HSE06 hybrid DFT predicts that Mn on B's site in BN [F-43m] (charge 0, spin 2, about D2d symmetry, nucleus: N with 4 B at 1.54 to 1.57 Å, 3.99 Å from the atom with the most spin, mean of 4 alike) (remark: the ground state is unsure) has a principal ¹⁴N hyperfine value (smallest in size) of 0.85 MHz, a principal ¹⁴N hyperfine value (middle in size) of 0.88 MHz, a principal ¹⁴N hyperfine value (largest in size) of 1.44 MHz and a core-polarization part of the isotropic ¹⁴N hyperfine coupling of -0.09 MHz.
HSE06 hybrid DFT predicts that Si on N's site next to Ti on Si's site in β-Si3N4 [P63/m] (charge +3, spin 1, on the N site with 3 Si at a mean 1.74 Å, about Cs symmetry, nucleus: N with 3 Si at 1.74 to 1.78 Å and 1 Ti at 2.59 Å, 2.59 Å from the atom with the most spin, mean of 2 alike) has a principal ¹⁴N hyperfine value (smallest in size) of 1.66 MHz, a principal ¹⁴N hyperfine value (middle in size) of 2.20 MHz, a principal ¹⁴N hyperfine value (largest in size) of 3.09 MHz and a core-polarization part of the isotropic ¹⁴N hyperfine coupling of -0.04 MHz.
HSE06 hybrid DFT gives F on O's site next to N on O's site in cubic Y2O3 [Ia-3] (charge +1, spin 1/2, about C1 symmetry, nucleus: N with 4 Y at 2.31 to 2.48 Å, part of the defect and with the most spin) a principal ¹⁴N hyperfine value (smallest in size) of -22.4 MHz, a principal ¹⁴N hyperfine value (middle in size) of -22.9 MHz, a principal ¹⁴N hyperfine value (largest in size) of 84.9 MHz and a core-polarization part of the isotropic ¹⁴N hyperfine coupling of -36.6 MHz.
HSE06 hybrid DFT predicts that a Sc_{Al}-N_{i} pair in AlN (charge +1, spin 1, about Cs symmetry, nucleus: N with 4 Al at 1.84 to 1.91 Å, 2.72 Å from the atom with the most spin, mean of 2 alike) has a principal ¹⁴N hyperfine value (smallest in size) of 1.84 MHz, a principal ¹⁴N hyperfine value (middle in size) of 1.90 MHz, a principal ¹⁴N hyperfine value (largest in size) of 4.53 MHz and a core-polarization part of the isotropic ¹⁴N hyperfine coupling of -0.72 MHz.